Task: estimate the DLPNO-CCSD(T)/CBS//B3LYP-D4 plus ωB97M-V/SMD solvation with no outer waters and a literature proton hydration energy result for aqueous dissociation ([Zn(C3H4N2)(H2O)5]^2+ = [Zn(C3H4N2)(OH)(H2O)3]^+ + H2O + H^+) (ligand, in any protonation state: pyrazole) (remark: the same calculation in ωB97M-V/SMD missed its lab check; the method's mean absolute error on like measurements is 4.4 log units).
Answer: pKa at 25 °C 6.9